Li2CO3 (space group P6_3/mcm), neutral C vacancy (V_{C}), 36-atom cell, from the pure elements / HSE06 / formation energy 6.48 eV
Ti2AlC (space group R3m), (11-20)-oriented surface, 6.1 Å film / r²SCAN / mean distance to the closest neighbouring atom 2.197 Å / film thickness t from the outermost nuclear positions 4.502 Å / shortest nearest-neighbor distance 1.971 Å
TiMoCoAl (space group F-43m), Nb replacing Ti (Nb_{Ti}), 12.5% Nb / GGA-PBEsol / average DOS within approximately ±0.4 eV of the Fermi level 1.172 states/eV per atom / spin polarization near the Fermi level 0.81 % / net magnetic moment of the simulation cell (spin only) 20.01 Bohr magnetons / largest single-site spin moment (m_max) 1.344 Bohr magnetons
AuAg15In4 (space group P4/mmm), Ga replacing In (Ga_{In}) (site 2 of 2), 1 in 8 / r²SCAN / substitution energy 0.32 eV
Au3InSnBi (space group R3), neutral antisite In on the Bi sublattice (In_{Bi}), 24-atom cell, from the pure elements / MACE-MPA-0 (machine-learned potential) / formation energy -0.30 eV
ordered W0.5Mo0.5Pt2 (space group P4/mmm), (110)-oriented surface, 7.8 Å film / r2SCAN+SOC / average DOS within approximately ±0.2 eV of the Fermi level 0.840 states/eV per atom
Sr2ScZrO6 (space group C2/m), F replacing O (F_{O}) (3-fold site), 1 in 18 / r2SCAN+D3(BJ) / average DOS within approximately ±0.4 eV of the Fermi level 0.713 states/eV per atom
Sc2Ag3 (space group I4/mmm), (110)-oriented surface, 7.4 Å film / HSE06 / work function φ 3.90 eV
B8P6SbAs (space group Amm2) / LDA (remark: doubtful: it includes the strain energy of another functional's geometry) / enthalpy of mixing ΔH_mix from the I-42m end members B4P3As and B4P3Sb 6.749 meV/atom
Ca2CuF8 (space group C2/m), (100) surface, 13.3 Å film / PBEsol+DMFT / largest lasting magnetic moment of any d shell in the paramagnetic regime 0.964 Bohr magnetons / largest unscreened (instantaneous) d-shell local moment 1.330 Bohr magnetons / effective mass enhancement 2.850
BiInSe3 (space group Pnma), (001)-oriented surface, 13.5 Å film / r²SCAN / ionization potential 5.76 eV
Rb2KOCl (space group Cmcm), neutral Rb vacancy (V_{Rb}), 30-atom cell / Hartree-Fock / net magnetic moment of the simulation cell (spin only) 1 Bohr magnetons
MnFePdNi (space group P3m1) / GGA-PBEsol (remark: doubtful) / lattice constant a 2.564 Å / unit-cell parameter c 8.125 Å
Fe2Al3 (space group I4/mmm) / MACE-MPA-0 (machine-learned potential) / atomic volume 12.2 A^3/atom
tetragonal PbTiO3 (space group P4mm), vanadium replacing Ti, 12.5% V / GW (G0W0@r2SCAN) / computed widest band gap in the vicinity of the Fermi level 2.010 eV / computed energy gap between occupied and unoccupied states 2.010 eV
TiCo2P2 (space group P-3m1), (11-20)-oriented surface, 3.6 Å film / BEEF-vdW / average DOS within approximately ±0.2 eV of the Fermi level 1.111 states/eV per atom / spin polarization near the Fermi level -44.84 %
TiPd8 (space group I4/mmm) / MEAM (force field) / Hill shear modulus 50.87 GPa / Young's modulus E in the Hill approximation 140.1 GPa / elastic modulus C11 268.6 GPa / elastic modulus C12 127.2 GPa / elastic modulus C13 171.2 GPa / elastic modulus C33 226.7 GPa
CaRu2CP (space group Cmcm), (100)-oriented surface, 5.7 Å film / GGA-PBEsol / average DOS within approximately ±0.2 eV of the Fermi level 0.705 states/eV per atom
VMoN (space group P4/nmm), (100)-oriented surface, 4.3 Å film / GGA-PBEsol / γ_surf 2.91 J m-2
Ba2MgBi2 (space group Cmc2_1), (100)-oriented surface, 5.0 Å film / HSEsol (remark: doubtful: it includes the strain energy of another functional's geometry) / γ_surf 0.56 J m-2
Ba5Mg4Ga, (110) film, about 9 Å thick ({110} on the underlying cubic axes) / r²SCAN / work function φ 2.54 eV
Rb2Mn3O4 (space group P-1), Al replacing Mn (Al_{Mn}) (site 2 of 2), 1 in 12 / GGA-PBEsol (remark: not the ground state) / net magnetic moment of the simulation cell (spin only) 54 Bohr magnetons / largest single-site spin moment (m_max) 4.026 Bohr magnetons
ZrTaMo2S8 (space group P-6m2), Se replacing S (Se_{S}) (site 1 of 4), 1 in 32 / PET-OMAD-S (machine-learned potential) (remark: doubtful: it includes the strain energy of another functional's geometry) / substitution energy 0.54 eV
Sc2SbS (space group R3m) / PET-OMAD-S (machine-learned potential) / formation energy -1.46 eV per atom
IrCuO4 (space group I41md), (110) surface, 6.6 Å film / GGA-PBEsol / computed energy band gap 0.00 eV
AgSn2Sb3 (space group Cc) / HSE06 / average DOS within approximately ±0.4 eV of the Fermi level 0.075 states/eV per atom
Mo5RhAl2 (space group P-4m2) / GGA-PBEsol / computed energy band gap 0.00 eV
CaCoF5 (space group C2/c) / TM (remark: not the ground state) / computed widest band gap in the vicinity of the Fermi level 0.808 eV / computed energy gap between occupied and unoccupied states 0.808 eV
Bi3AsSe2 (space group C2/c), (010)-oriented surface, 13.8 Å film / r²SCAN / mean distance to the closest neighbouring atom 2.793 Å / film thickness t from the outermost nuclear positions 12.25 Å / shortest nearest-neighbor distance 2.732 Å
ordered W0.5Mo0.5SSe (space group P-6m2), Cr replacing W (Cr_{W}) (next to 6 S), 1 in 6 / HSE06 (remark: doubtful: it includes the strain energy of another functional's geometry) / substitution energy 1.99 eV
Sc3Zr (space group C2/m), neutral N interstitial, 32-atom cell / optB88-vdW / average DOS within approximately ±0.4 eV of the Fermi level 1.507 states/eV per atom
Nb4Mo3Cr (space group P4/mmm), (110)-oriented surface, 9.0 Å film / SOGGA / work function φ 4.48 eV